Simulation summary

With r²SCAN+rVV10, we obtain for La-substituted m-phase ZrO2 (P21/c) with a La cation fraction of 6.25% and a compensating O-vacancy fraction of 1.56% (εxx = εyy = +3% referred to the polar phase's (001) plane, this phase's own lowest-energy orientation, one SQS realization, Zr30La2O63) an ECN(La) of 6.1, a mean interatomic distance from La to its bonded neighbors of 2.365 angstrom, an ECN(Zr) of 6.5, a mean interatomic distance from Zr to its bonded neighbors of 2.144 angstrom, an ECN(O) of 3.3 and a mean interatomic distance from O to its bonded neighbors of 2.153 angstrom.
Calculations on La-substituted m-phase Hf0.5Zr0.5O2 (P21/c) with a La cation fraction of 6.25% and a compensating O-vacancy fraction of 1.56% (εxx = εyy = +3% referred to the polar phase's (111) plane, this phase's own lowest-energy orientation, one SQS realization, Hf15Zr15La2O63) with r²SCAN+rVV10 yield an ECN(La) of 6.1, a mean interatomic distance from La to its bonded neighbors of 2.377 angstrom, an ECN(Hf) of 6.6, a mean interatomic distance from Hf to its bonded neighbors of 2.130 angstrom, an ECN(Zr) of 6.6 and a mean interatomic distance from Zr to its bonded neighbors of 2.143 angstrom.